Calculated properties

We ran PBEsol on BaAu2Ga2 (I4/mmm) (+0.75% uniaxial strain along [001]) and found that its DOS near EF (about ±0.2 eV) is 0.571 states/eV per atom, its E_strain is 0.181 meV atom⁻¹ and its uniaxial stress (tension positive) is 0.305 GPa.